Computed values

Crystal & Method & Remark & Result \\
\hline
amorphous 87.6SnO$_2$-12.4Al$_2$O$_3$ (mol%) & r2SCAN with HSE06's shift & a learned potential made the glass & calculated Tauc gap 2.47 eV; refractive index at 633 nm 2.004 \\
amorphous Al45Ti29Hf17Zr9 oxide & r2SCAN with HSE06's shift & a learned potential made the glass & calculated Tauc gap 4.29 eV; refractive index at 633 nm 2.022 \\
amorphous 57.4B$_2$O$_3$-16.5P$_2$O$_5$-26.1SiO$_2$ (mol%) & r2SCAN with HSE06's shift & a learned potential made the glass & calculated Tauc gap 7.63 eV; refractive index at 633 nm 1.492 \\
amorphous Al69Nb17Sc14 oxide & r2SCAN with HSE06's shift & a learned potential made the glass & calculated Tauc gap 4.44 eV; refractive index at 633 nm 1.889 \\
amorphous Ta34Ge30Ti26Zr10 oxide & r2SCAN with HSE06's shift & a learned potential made the glass & calculated Tauc gap 4.43 eV; refractive index at 633 nm 2.022 \\
amorphous 76.1SnO$_2$-13.6In$_2$O$_3$-10.2ZnO (mol%) & r2SCAN with HSE06's shift & a learned potential made the glass & calculated Tauc gap 2.24 eV; refractive index at 633 nm 2.084 \\
amorphous 60SiO$_2$-40BaO (mol%) & r2SCAN with HSE06's shift & a learned potential made the glass & calculated Tauc gap 6.06 eV; refractive index at 633 nm 1.642 \\
amorphous In53Ge25Si13Sn9 oxide & r2SCAN with HSE06's shift & a learned potential made the glass & calculated Tauc gap 2.85 eV; refractive index at 633 nm 1.928 \\
a-As$_{27}$Se$_{73}$ & r2SCAN with HSE06's shift & a learned potential made the glass; this method failed a lab check: Tauc gap, between like materials & calculated Tauc gap 1.56 eV \\
a-Ge$_{27}$Si$_{24}$Se$_{26}$Te$_{23}$ & r2SCAN with HSE06's shift & a learned potential made the glass; this method failed a lab check: Tauc gap, between like materials & calculated Tauc gap 0.908 eV \\
a-Sb$_{19}$Ge$_{12}$Te$_{38}$Se$_{31}$ & r2SCAN with HSE06's shift & a learned potential made the glass; this method failed a lab check: Tauc gap, between like materials & calculated Tauc gap 0.958 eV \\
amorphous 45.4Al$_2$O$_3$-24.6SiO$_2$-21.5BaO-8.5Y$_2$O$_3$ (mol%) & r2SCAN with HSE06's shift & a learned potential made the glass & calculated Tauc gap 6.02 eV; refractive index at 633 nm 1.685 \\
amorphous 55.5B$_2$O$_3$-31.9MgO-12.6Al$_2$O$_3$ (mol%) & r2SCAN with HSE06's shift & a learned potential made the glass & calculated Tauc gap 7.05 eV; refractive index at 633 nm 1.539 \\
amorphous Si49Al26Ba25 oxide & r2SCAN with HSE06's shift & a learned potential made the glass & calculated Tauc gap 6.04 eV; refractive index at 633 nm 1.618 \\
amorphous 78.2HfO$_2$-11.7Al$_2$O$_3$-10.1TiO$_2$ (mol%) & r2SCAN with HSE06's shift & a learned potential made the glass & calculated Tauc gap 4.50 eV; refractive index at 633 nm 2.036 \\
a-Ge$_{17}$As$_8$Te$_{75}$ & r2SCAN with HSE06's shift & a learned potential made the glass; this method failed a lab check: Tauc gap, between like materials & calculated Tauc gap 0.666 eV \\
amorphous 91.3HfO$_2$-8.7Al$_2$O$_3$ (mol%) & r2SCAN with HSE06's shift & a learned potential made the glass & calculated Tauc gap 5.49 eV; refractive index at 633 nm 2.049 \\
amorphous Hf61Zr20Si19 oxynitride with 26% N & r2SCAN with HSE06's shift & a learned potential made the glass & calculated Tauc gap 3.89 eV; refractive index at 633 nm 2.213 \\
amorphous Si61Al39 oxynitride with 33% N & r2SCAN with HSE06's shift & a learned potential made the glass & calculated Tauc gap 5.61 eV; refractive index at 633 nm 1.746 \\
amorphous 23.5Al$_2$O$_3$-43.2HfO$_2$-33.3ZrO$_2$ (mol%) & r2SCAN with HSE06's shift & a learned potential made the glass & calculated Tauc gap 5.34 eV; refractive index at 633 nm 1.989 \\
amorphous Al86Y14 oxide & r2SCAN with HSE06's shift & a learned potential made the glass & calculated Tauc gap 5.77 eV; refractive index at 633 nm 1.714 \\
a-B$_{0.63}$Al$_{0.37}$O$_{1.018}$N$_{0.321}$ & r2SCAN with HSE06's shift & a learned potential made the glass & calculated Tauc gap 5.52 eV; refractive index at 633 nm 1.680 \\
amorphous Hf72Si28 oxide & r2SCAN with HSE06's shift & a learned potential made the glass & calculated Tauc gap 5.71 eV; refractive index at 633 nm 1.932 \\
amorphous Hf82Al18 oxynitride with 14% N & r2SCAN with HSE06's shift & a learned potential made the glass & calculated Tauc gap 4.18 eV; refractive index at 633 nm 2.130 \\